DFT results

HSE06 run on Ge dangling bond (backed by three O) with P in place of the Ge near the interface of nitrided GeO2 on Ge(001), a-GeO₂ side of interface 1, d = 5.1 Å (remark: one site in one model; the defect moves or rebonds away from this site; not checked against measurements) finished: passivation reaction energy (negative if exothermic) exchanging atoms with black P and Ge (Fermi level at mid-gap of Ge) = -1.73 eV